Calculated properties

With rev-vdW-DF2, we obtain for the elementary step SiH3Br* → SiH2Br* + H* on Si-terminated MoSi2(10-11) (hexagonal phase) (remark: the saddle is mainly another motion than the bond's breaking; further bonds break past the saddle) a r(Si···H) of the scissile bond in the transition structure of 1.51 Å, a magnitude of the imaginary vibrational wavenumber at the saddle point, slab kept rigid of 68 cm^-1, a total net Bader charge of the adsorbed species in the TS geometry of -0.03 e and a ZPE correction to Ea,fwd of -0.02 eV.
Calculations on the reaction SiH2OC(CH3)(CHC(CH3)(O))* → SiHOC(CH3)(CHC(CH3)(O))* + H* on Ni/Si-terminated NiSi(010) (axes b < a < c) with rev-vdW-DF2 yield a r(Si···H) of the scissile bond in the transition structure of 2.34 Å, a magnitude of the imaginary vibrational wavenumber at the saddle point, slab kept rigid of 435 cm^-1, a total net Bader charge of the adsorbed species in the TS geometry of -1.81 e and a ZPE correction to Ea,fwd of -0.06 eV.